{"formula": "Cd1 Li2 Se1 Sn1 Te3", "sg": "No. 8", "xc": "r2SCAN+rVV10+SOC", "remark": "doubtful: it includes the strain energy of another functional's geometry", "heat of formation [eV per atom]": -0.70}
{"formula": "Fr2AgGaF6 (francium silver gallium fluoride)", "sg": "No. 225", "case": "ε_biax = +0.75% in the (111) plane", "xc": "PET-MAD-S 1.6 (machine-learned potential)", "lowest zone-center optical phonon frequency (negative if imaginary) [cm^-1]": 62.92}
{"formula": "Cd2MgZn3S6", "sg": "P1", "xc": "MACE-MPA-0 (machine-learned potential)", "average volume per atom [Å³ per atom]": 22.5}
{"formula": "C1 Si7", "sg": "No. 38", "case": "ε_biax = -3% in the (010) plane", "xc": "MACE-MPA-0 (machine-learned potential)", "strain energy E_s [meV per atom]": 14.76, "mean in-plane normal stress in the tension-positive convention [GPa]": -4.383}
{"formula": "Ni1 P3 Si2", "sg": "No. 44", "xc": "AM05", "remark": "doubtful: it includes the strain energy of another functional's geometry", "heat of formation [eV per atom]": -0.30}
{"formula": "rock-salt PbTe", "sg": "Fm-3m", "case": "+2.25% uniaxial strain along [110], other dimensions held", "xc": "HSE06", "computed smallest direct gap [eV]": 1.226, "lab value": "unstrained PbTe (rocksalt, Fm-3m): smallest direct gap = 0.32 eV (300 K)"}
{"formula": "intermetallic Pt3Ni2Au", "sg": "No. 123", "case": "under 2.5 GPa", "xc": "AM05", "DOS near E_F (about ±0.2 eV) [states/eV per atom]": 1.301, "near-E_F spin polarization [%]": -36.86, "maximum local spin moment [μB]": 0.675}
{"formula": "TiRuNiAl", "sg": "F-43m", "xc": "HISS", "lowest zone-center optical phonon frequency (negative if imaginary) [cm^-1]": 209.9}
{"formula": "K1 La1 Rb1 Te4 Y1", "sg": "No. 10", "case": "ε_biax = -1.6% in the (001) plane", "xc": "SOGGA", "remark": "without LO-TO splitting", "ω_max(Γ) [cm^-1]": 171}
{"formula": "Po1 Sn1", "sg": "No. 216", "xc": "PBEsol", "average volume per atom [Å³ per atom]": 46.5}
{"formula": "Rb2CuAuC4 (rubidium copper gold carbide)", "sg": "No. 47", "xc": "HSE06", "average volume per atom [Å³ per atom]": 27.0}
{"formula": "FeAgO4 (iron silver oxide)", "sg": "No. 82", "case": "in the RuAgO4 lattice", "xc": "PBEsol", "remark": "without LO-TO splitting", "ω_max(Γ) [cm^-1]": 834}
{"formula": "BaPdBiO6", "sg": "P312", "xc": "MACE-MPA-0 (machine-learned potential)", "C44 [GPa]": 21.24, "Poisson's ratio (Hill)": 0.344, "isotropic aggregate V_P [km/s]": 4.268, "transverse acoustic velocity v_T in polycrystalline form [km/s]": 2.080, "Θ_D (elastic) [K]": 270.2}
{"formula": "wurtzite-derived zinc silicon nitride", "case": "under biaxial strain of +1% in the (001) plane, other dimensions fixed", "xc": "r²SCAN", "static ε_r": 9.7}
{"formula": "trigonal BaSi2", "sg": "P-3m1", "case": "-0.75% biaxial strain in the (11-20) plane", "xc": "r²SCAN", "lattice strain perpendicular to the (11-20) planes [%]": 0.381}
{"formula": "ZrTe (zirconium monotelluride)", "sg": "No. 129", "case": "ε_biax = -1.2% in the (001) plane", "xc": "LDA", "strain energy E_s [meV per atom]": 4.708, "mean in-plane normal stress in the tension-positive convention [GPa]": -2.763}
{"formula": "intermetallic FeCoNi2", "sg": "No. 123", "case": "ε_biax = -1% in the (001) plane", "xc": "MEAM (force field)", "remark": "without LO-TO splitting", "ω_max(Γ) [cm^-1]": 310}
{"formula": "ordered Hf1.5Ti0.5AlC", "sg": "No. 156", "xc": "PBEsol", "lowest zone-center optical phonon frequency (negative if imaginary) [cm^-1]": 58.60, "ρ_ph(300 K) in the ab plane [μΩ cm]": 10.49, "phonon resistivity ρ_ph parallel to c at T = 300 K [μΩ cm]": 42.56, "electron-phonon interaction constant lambda": 0.191, "electronic mean free path ℓ at 300 K [nm]": 12.94}
{"formula": "intermetallic Ni2GaZn", "sg": "No. 194", "xc": "HISS", "DOS near E_F (about ±0.2 eV) [states/eV per atom]": 0.424}
{"formula": "KCa2TaO5 (potassium calcium tantalum oxide)", "sg": "No. 71", "xc": "r2SCAN+D3(BJ)-ATM", "heat of formation [eV per atom]": -3.09}
{"formula": "BaCu4As2 (barium copper arsenide)", "sg": "No. 65", "xc": "PBEsol", "lowest zone-center optical phonon frequency (negative if imaginary) [cm^-1]": 33.07}
{"formula": "Na2 O1 P2 Pt2 S7", "sg": "No. 8", "xc": "PBEsol", "remark": "doubtful", "m_e* [mₑ]": 0.45}
{"formula": "Be1 S4 Te1 Zn4", "sg": "No. 160", "xc": "r²SCAN", "harmonic mean of the directional hole effective masses [mₑ]": 0.319}
{"formula": "ordered GaP0.25As0.25Sb0.5", "sg": "No. 38", "xc": "HSE06", "harmonic mean of the directional hole effective masses [mₑ]": 0.118}